First-principles data

clean anatase TiO2(101), surface Ti atom (bonded to 5 O, and to F of the adsorbate; 0.8 Å below the adsorbate-free surface's top heavy atom) beside intact adsorbed HF, surface coverage 0.86 nm⁻² | PBEsol ΔSCF on r²SCAN+rVV10 geometries (remark: its lab check passed, but had no case like this; its calibration, in a metal, may not carry over; less sure for a transition metal in a compound) | Ti 2p3/2 binding energy (referenced to the vacuum level of the adsorbate-free surface, calibrated to one measured line): 463.02 eV